Calculated properties

Compound  Symmetry  Theory  Rigidity modulus [GPa]  Young's modulus E [GPa]  Poisson's ratio ν  Mass density [g cm⁻³]  Inverse volume compressibility [GPa]  Universal elastic anisotropy index  experiment
TaS3  C2/m  r²SCAN+rVV10  22.2  56.5  0.27  5.86  35.5  4.5  TaS3 (orthorhombic, C2221): Young's modulus 350 GPa (298 K, along chain axis, vibrating reed); TaS3 (phase not stated): density 5.959 g/cm³ (x-ray)
SrPtGa2  Cmcm  DFT-r2SCAN  29.1  77.5  0.33  8.02  75.3  0.47  -
ScMnP  P-62m  DFT-r2SCAN  85.8  206  0.20  4.71  115  0.22  -
Mn2FeCo  F-43m  DFT-r2SCAN  55.2  144  0.30  7.39  122  5.5  -
MnFeRuGa  Cm  DFT-r2SCAN  58.7  157  0.34  8.87  162  6.3  -
Bi7O5F11  C2  DFT-r2SCAN  31.1  80.6  0.29  8.49  63.5  0.45  -
La2Ir4PtGe3  P-4m2  DFT-r2SCAN  43.6  120  0.38  12.8  166  0.24  -
ScNiC2  Amm2  DFT-r2SCAN  104  263  0.26  5.01  167  0.78  -
WMo  P4/nmm  DFT-r2SCAN  143  369  0.29  14.7  296  0.14  -
Ca3ZrZn4  P4/mmm  DFT-r2SCAN  31.6  78.1  0.24  4.37  49.3  0.65  -
Y2Co3Si5  C2/c  DFT-r2SCAN  93.6  232  0.24  5.62  147  0.14  -
Zn4NiSe5  P1  DFT-r2SCAN  25.4  67.4  0.32  5.32  64.0  1.0  -
CaNbSbO6  P-31c  DFT-r2SCAN  50.7  131  0.30  4.83  94.1  0.92  -
C7H14Ag2N4S2  P-1  r²SCAN+rVV10  6.3  16.8  0.33  2.39  15.2  3.1  -
TaNi4Au  F-43m  DFT-r2SCAN  107  280  0.31  13.7  241  0.07  -
Y2Cr2Si2C  C2/m  DFT-r2SCAN  77.7  187  0.20  4.97  105  0.34  -
Ca19In8N7  Fm-3m  DFT-r2SCAN  36.6  88.7  0.21  3.74  51.3  0.02  -
ScSn  I41/amd  DFT-r2SCAN  52.1  128  0.23  6.00  76.8  0.79  -
Ti2TaSe6  C2/m  r²SCAN+rVV10  20.1  51.3  0.27  6.11  31.9  7.4  -
TlTaS3  Pnma  DFT-r2SCAN  17.3  44.3  0.28  6.73  31.8  2.5  -
4Hc-TaSe2  P63mc  r²SCAN+rVV10  28.2  70.5  0.25  8.41  35.6  4.7  TaSe2 (phase not stated): bulk modulus 44 GPa; TaSe2 (α): density 8.6 g/cm³
scheelite-type PrAsO4  -  DFT-r2SCAN  61.1  161  0.32  5.97  145  0.56  -
NbNi4Pt  F-43m  DFT-r2SCAN  122  315  0.29  11.9  249  0.02  -
Y2CuAgGa2  P3m1  DFT-r2SCAN  48.1  121  0.26  6.71  81.4  0.27  -
Mn2Pt9Ga  P4/mmm  DFT-r2SCAN  81.3  218  0.34  17.9  231  0.28  -
Ca2Pt7Ga12  P-6  DFT-r2SCAN  41.8  113  0.35  10.6  123  0.01  -
VOTe  Pmmn  r²SCAN+rVV10  28.3  72.2  0.28  6.14  38.0  3.7  -
Sr2NiAgSn4  Amm2  DFT-r2SCAN  28.0  71.9  0.29  6.50  54.7  0.24  -
ZrTi2Ga2  P4/mbm  DFT-r2SCAN  71.1  177  0.24  6.21  112  0.53  -
Ti4Co3Pd  R-3m  DFT-r2SCAN  62.4  165  0.32  7.01  157  0.47  -
Ta3C2P  P63/mmc  DFT-r2SCAN  180  446  0.24  13.2  286  0.30  -
YAlO2S  P4mm  DFT-r2SCAN  73.0  184  0.26  4.10  126  0.72  -